DFT results

When monoclinic sodium cuprate(III) [C2/m] is calculated with r²SCAN + SOC (remark: The undoped crystal's own electrons and holes change the coefficient by 10 μV/K or more up to 10¹⁸ per cm³ at 600 K and up to 10¹⁹ at 900 K, and the second set's often at heavier doping and lower temperature too. Those values, of which some even have their sign reversed, hang on the gap, and on giving electrons and holes the same relaxation time. r2SCAN usually makes a gap too narrow. HSE06 gives these bands a gap of 2.52 eV), the undoped Seebeck coefficient with scattering by density of states (600 K) is -707 μV/K and the undoped Seebeck coefficient with scattering by density of states (900 K) is -474 μV/K.